We ran DFT-HSE06 on ZnCdSi2As4 (space group I-4) and found that its calculated VBM–CBM gap is 1.71 eV.
When a 2D form of copper trifluoride (space group C2/m, monoclinic) (2 layers) is calculated with HSE06+D3, the magnetic moment per atom is 0.50 Bohr magnetons per atom.
When the (110) surface of Co2Si (space group Pnma) (4.4 Å film) is calculated with MACE-MPA-0 (machine-learned potential), the surface energy is 2.42 J/m^2.
When a 2D form of HfSe2TaTe2 (space group C2/m, monoclinic) (1 layer) is calculated with HSE06+D3(BJ) (remark: doubtful), the electron work function is 4.77 eV.
When the (11-20) facet of AgAuCoSn2 (space group P3m1, trigonal) (8.7 Å film) is calculated with PBEsol+DMFT, the largest long-lived d-shell local moment in the paramagnetic state is 1.143 μ_B, the instantaneous d-shell moment (maximum over sites) is 1.649 μ_B and the effective mass enhancement is 2.193.
When a Sn substitutional on Zr in Ge2N4Zr (space group Cc, monoclinic) (1 in 4) is calculated with TPSSh, the calculated largest spacing between adjacent energy levels near the Fermi level is 2.108 eV and the calculated HOMO-LUMO gap is 2.108 eV.
We ran DFT-HSE06 on Ga substituting for Au in Au12Ge (space group Im-3) (1 in 24) and found that its DOS near EF (about ±0.4 eV) is 0.264 states/eV per atom.
When the (100) facet of ruthenium monoboride (space group Immm, orthorhombic) (4.3 Å film) is calculated with PBEsol+DMFT, the largest long-lived d-shell local moment in the paramagnetic state is 0.211 μ_B, the instantaneous d-shell moment (maximum over sites) is 1.542 μ_B and the effective mass enhancement is 1.241.
When a sheet of Hf2SnS4Se2 (space group Cm) (1 layer) is calculated with mTASK (remark: doubtful), the IP is 6.49 eV.
We ran DFT-r2SCAN on C substituting for Sb (site 1 of 2) in B3Sb2As (space group P3m1) (25% C) and found that its calculated HOMO-LUMO gap is 0.000 eV.
We ran HSEsol on the (100) facet of Ba2CdSb2 (space group Cmc21, orthorhombic) (7.3 Å film) and found that its E_vac − E_CBM is 3.02 eV.
We ran BEEF-vdW on a Fe substitutional on Pd (site 2 of 2) in D022 InPd3 (1 in 24) and found that its DOS near EF (about ±0.4 eV) is 0.508 states/eV per atom, its spin polarization ratio near the Fermi energy is -19.91 %, its M_tot per cell is 3.415 μ_B and its highest spin magnetic moment among all atomic sites is 3.022 μ_B.
We ran DFT-HSE06 on the (010) surface of La2Mn2CGe2 (space group C2/m) (6.1 Å film) (remark: doubtful) and found that its electron work function is 3.54 eV.
We ran r2SCAN+rVV10 on a Re substitutional on Ni in 2H-barium nickel trioxide (space group P63/mmc, hexagonal) (1 in 6) and found that its energy of substitution is -2.37 eV.
When a neutral La vacancy in LaF2I (space group R-3m) (32-atom cell, from the pure elements) is calculated with DFT-r2SCAN (remark: doubtful: it includes the strain energy of another functional's geometry), the defect formation enthalpy ΔHf is 10.96 eV.
When Mn substituting for Cr (site 2 of 2) in CrTiTaC3 (space group Cm) (1 in 4) is calculated with TASK (remark: doubtful: the cells may differ in a second way, such as a distortion that only some of them made, so their differences needn't come from the stated change), the DOS near EF (about ±0.4 eV) is 0.233 states/eV per atom, the spin polarization ratio near the Fermi energy is -6.95 %, the M_tot per cell is 0.932 μ_B and the highest spin magnetic moment among all atomic sites is 2.803 μ_B.